Simulation summary

Compound & Symmetry & System & Theory & Remark & Result \\
\hline
Ga2SeS & - & sheet & r²SCAN & doubtful: it includes the strain energy of another functional's geometry & ΔHf -0.7 eV per atom \\
Ni4SiGe3 & Pm & - & r²SCAN & - & volume 13 Å³/atom \\